DFT results

| compound | symmetry | system | functional | remark | result |
|---|---|---|---|---|---|
| Pd6Si | P4/mmm, no. 123 | under 4 GPa | M06-SX | - | D(E) averaged from about 0.2 eV below to about 0.2 eV above E_F 0.208 states/eV per atom |
| PdRh5 | P-3m1, no. 164 | - | GGA-PBEsol | - | volume per atom 13.7 Å3/atom |
| Co2RuFeY4 | Pm, no. 6 | +0.75% isotropic strain within the (010) plane | HSE | doubtful: the cell isn't fully relaxed | volume per atom 22.7 Å3/atom |
| SrH2F4 | Fddd, no. 70 | - | GGA-PBEsol | - | volume per atom 12.3 Å3/atom |
| Ni5Fe4 | I4/m, no. 87 | - | r²SCAN | - | D(E) averaged from about 0.2 eV below to about 0.2 eV above E_F 0.869 states/eV per atom; spin polarization near E_F -66.53 %; largest single-site spin moment (m_max) 2.939 μ_B |
| TiPtTe4 | P2/m | at 1 GPa | r2SCAN+D3(BJ) | - | theoretical band gap 0.00 eV |
| XeF4 (xenon tetrafluoride) | I4/m, no. 87 | under 4 GPa | r2SCAN+D3(BJ)-ATM | - | volume per atom 13.5 Å3/atom |
| Cr2NiPt5 | I4/mmm | - | PET-OMat-S (machine-learned potential) | - | frequency of the lowest Γ-point optical mode (negative values denote imaginary frequencies) 72.91 cm-1 |
| ZrMgLiNaSe4 | P2/m, no. 10 | - | HSE | - | theoretical band gap 1.34 eV |
| Ni2PdWGe2 | P4mm, no. 99 | [110], [001] shear strain component = +2.25% | HSE | - | theoretical band gap 0.00 eV |
| PbGeGa2F10 | C2, no. 5 | - | GGA-PBEsol | - | unit-cell parameter a 8.631 Å; length of lattice vector b 6.735 Å; length of lattice vector c 7.637 Å; ρ_calc 4.891 g cm⁻³; average nearest-neighbor distance 1.957 Å; β (conventional cell) 111.3 degrees |
| Co4FeTa | F-43m, no. 216 | - | HISS | - | D(E) averaged from about 0.2 eV below to about 0.2 eV above E_F 0.264 states/eV per atom; spin polarization near E_F -0.06 %; largest single-site spin moment (m_max) 3.346 μ_B |